Simulation summary

rev-vdW-DF2 run on α-cristobalite SiO2(101) surface with 4.9 single silanol groups per nm², band of the O-H stretch of hydrogen-bonded OH bonded to Si (one mode per cell) at the reacting site before the step Zn-O-H* + HfCl4 → Zn-O-HfCl3* + HCl (earlier: ZnMe2 binds at O-H and loses Me as CH4, then H2O replaces the grafted group's Me with OH, releasing CH4), supercell cross-section 1.6 nm² (remark: such values missed their lab check in r2SCAN+rVV10) finished: ν̃_harm = 2907 1/cm